When CaKH₃ (Pnma) is calculated with r2SCAN meta-GGA, the formation energy is -0.5 eV atom⁻¹.

When V2H (I41/amd) is calculated with r2SCAN meta-GGA, the formation energy is -0.2 eV atom⁻¹.

When SrB₆O₁₀ (Cm) is calculated with r2SCAN+rVV10, the formation energy is -2.7 eV atom⁻¹.

We ran r2SCAN meta-GGA on rock-salt EuS (Fm-3m) and found that its formation energy is -2.5 eV atom⁻¹. When it is measured, the formation enthalpy is -443.5 kJ/mol.

When Heusler SnTiFe₂ is calculated with r2SCAN meta-GGA, the formation energy is -0.1 eV atom⁻¹.

We ran r2SCAN meta-GGA on CeBaRb₂O₄ (C2/m) and found that its formation energy is -2.6 eV atom⁻¹.

When Al₆YLi (Fm3̄m) is calculated with r2SCAN meta-GGA, the formation energy is -0.2 eV atom⁻¹.

We ran r2SCAN meta-GGA on CsGaCr2O8 (C2/m) and found that its formation energy is -2.0 eV atom⁻¹.

When double perovskite YSr₂SbO₆ is calculated with r2SCAN meta-GGA, the formation energy is -2.9 eV atom⁻¹.

We ran r2SCAN meta-GGA on Lu2Ni2Sn (Immm) and found that its formation energy is -0.6 eV atom⁻¹.

We ran r2SCAN meta-GGA on Lu₂PS (P4/mmm) and found that its formation energy is -2.0 eV atom⁻¹.

We ran r2SCAN+rVV10 on ordered Cs₀.₅K₀.₅Sn (C2/c) and found that its formation energy is -0.4 eV atom⁻¹.